{"compound": "tetragonal ordered In0.8Ga0.2Sb", "space_group": "I-4, No. 82", "method": "HSE", "mean atomic volume [Å³ per atom]": 33.7}